compound & system & method & remark & initial-state In 1s binding energy relative to the average for indium in the defect-free film [eV] & In 1s BE shift (initial state only, same atom, defective minus pristine) [eV] \\
\hline
amorphous InGaZnO4 & In atom (bonded to 5 O; to 6 O without the defect; 2.90 Å from the defect) at interstitial H (charge +1; as a hydroxyl; nearest metals Zn at 2.4 Å, In at 2.7 Å, In at 2.9 Å, Zn at 2.9 Å and In at 2.9 Å) & DFT (r2SCAN) & not checked against measurements; a learned potential made the glass; includes a lasting rearrangement of the glass; without the cell's charged background, about 0.2 eV higher per unit of positive charge; with the core hole its sign may differ & 0.38 & 0.24 \\
a-InGaO (In:Ga = 3:1) & In atom (bonded to 6 O; 2.77 Å from the defect) at interstitial H (charge -1; as a hydroxyl; nearest metals In at 2.7 Å, In at 2.7 Å, In at 2.7 Å, In at 2.8 Å and In at 2.9 Å) & DFT (r2SCAN) & not checked against measurements; a learned potential made the glass; it may ionize in a larger cell; metals trap two of the electrons, and in HSE06 such forms are almost never as stable as charge +1; without the cell's charged background, about 0.2 eV higher per unit of positive charge; with the core hole its sign may differ & -0.09 & -0.07 \\
amorphous In-Ga-Zn-O (In:Ga:Zn = 4:1:1) & In atom (bonded to 6 O; 3.64 Å from the defect) at interstitial H (charge -1; as a hydroxyl; nearest metals Ga at 2.3 Å, In at 2.4 Å, In at 2.6 Å, Zn at 2.7 Å and In at 2.7 Å) & DFT (r2SCAN) & not checked against measurements; a learned potential made the glass; metals trap two of the electrons, and in HSE06 such forms are almost never as stable as charge +1; without the cell's charged background, about 0.2 eV higher per unit of positive charge; with the core hole its sign may differ & -0.01 & 0.07 \\
amorphous In-Ga-Zn-O (In:Ga:Zn = 4:2:3) & In atom (bonded to 5 O; to 6 O without the defect; 2.30 Å from the defect) at an O vacancy holding one H (charge +1; as H on metal; the missing O was bonded to 2 In and 1 Ga; nearest metals Ga at 1.7 Å, In at 2.2 Å, In at 2.3 Å, Zn at 2.7 Å and Zn at 3.5 Å) & DFT (r2SCAN) & not checked against measurements; a learned potential made the glass; without the cell's charged background, about 0.2 eV higher per unit of positive charge; with the core hole its sign may differ & 0.12 & 0.35 \\